| crystal | symmetry | case | functional | remark | result |
|---|---|---|---|---|---|
| MgO | Fm-3m | Ga on Mg's site next to Li on Mg's site, charge -1, spin 1/2, about C2v symmetry, nucleus: Mg with 6 O at 2.02 to 2.11 Å, 4.36 Å from the atom with the most spin, mean of 2 alike | r2SCAN on HSE06 geometries | this charge is never the stable one | quadrupole coupling eQVzz/h of ²⁵Mg -5.08 MHz; net spin on the atom (in its Voronoi cell) 0.009 electrons |
| wurtzite gallium nitride | - | Mg–P complex (Mg$_{Ga}$–P$_{N}$), charge 0, spin 1/2, about C3v symmetry, nucleus: Mg with 3 N at 1.99 Å and 1 P at 2.49 Å, part of the defect, 2.49 Å from the atom with the most spin | r2SCAN on HSE06 geometries | - | quadrupole coupling eQVzz/h of ²⁵Mg 22.3 MHz; net spin on the atom (in its Voronoi cell) 0.048 electrons |
| c-boron nitride | - | C–Mg complex (C$_{B}$–Mg$_{B}$), charge +1, spin 1/2, about Cs symmetry, nucleus: Mg with 4 N at 1.83 to 1.85 Å, part of the defect, 1.85 Å from the atom with the most spin | HSE06 | - | quadrupole coupling eQVzz/h of ²⁵Mg 13.0 MHz; field-gradient asymmetry η 0.40; net spin on the atom (in its Voronoi cell) 0.028 electrons; net s spin on the atom (in its PAW sphere) -0.003 electrons; net p spin on the atom (in its PAW sphere) 0.018 electrons; net d spin on the atom (in its PAW sphere) 0.010 electrons |
| 4H-silicon carbide | - | F–Mg complex (F$_{C}$–Mg$_{Si}$), 4H polytype, charge 0, spin 1/2, on the hexagonal site of C and the quasi-cubic site of Si, about C1 symmetry, nucleus: Mg with 1 F at 2.06 Å and 3 C at 2.06 to 2.07 Å, part of the defect, 3.26 Å from the atom with the most spin | HSE06 | this charge is never the stable one | quadrupole coupling eQVzz/h of ²⁵Mg 22.2 MHz; field-gradient asymmetry η 0.09; net spin on the atom (in its Voronoi cell) 0.029 electrons; net p spin on the atom (in its PAW sphere) 0.003 electrons; net d spin on the atom (in its PAW sphere) 0.001 electrons |
| monoclinic HfO2 | P21/c | Mg on Hf's site next to W on Hf's site, charge +1, spin 1/2, about C1 symmetry, nucleus: Mg with 7 O at 2.01 to 2.41 Å, part of the defect, 2.16 Å from the atom with the most spin | HSE06 | this charge is never the stable one | quadrupole coupling eQVzz/h of ²⁵Mg 4.56 MHz; field-gradient asymmetry η 0.48; net spin on the atom (in its Voronoi cell) -0.003 electrons; net s spin on the atom (in its PAW sphere) -0.001 electrons; net p spin on the atom (in its PAW sphere) -0.001 electrons |
| θ-alumina | - | Hf–Mg complex (Hf$_{Al}$–Mg$_{Al}$), charge +1, spin 1/2, on the Al site with 6 O at a mean 1.93 Å and the Al site with 6 O at a mean 1.93 Å, about C1 symmetry, nucleus: Mg with 6 O at 1.97 to 2.09 Å, part of the defect, 2.08 Å from the atom with the most spin | HSE06 | HSE06, which gave the structure, may spread the hole too far | quadrupole coupling eQVzz/h of ²⁵Mg 7.29 MHz; field-gradient asymmetry η 0.78; net spin on the atom (in its Voronoi cell) -0.004 electrons; net s spin on the atom (in its PAW sphere) -0.001 electrons; net p spin on the atom (in its PAW sphere) -0.001 electrons |